formula	case	method	remark	core-level Si 2p3/2 binding energy (from the vacuum level of the adsorbate-free surface, calibrated to one measured line) [eV]	core-level Si 2p3/2 binding-energy shift (relative to the substrate's own line) [eV]	initial-state part of the Si 2p3/2 shift (relative to the substrate's own line) [eV]	final-state (screening) part of the Si 2p3/2 shift (relative to the substrate's own line) [eV]
clean β-Si3N4(0001) slab	surface Si atom (bonded to 3 N, and to O of the adsorbate; 0.2 Å below the adsorbate-free surface's top heavy atom) beside reacted HCOOH (split into OH (on Si) and CHO (on N and Si)), coverage 0.67 per nm²	r2SCAN ΔSCF on r2SCAN+rVV10 geometries	its lab check passed, but had no case like this; the surface is metastable, as it has a lower form; other products may be lower	107.94	1.13	0.84	0.29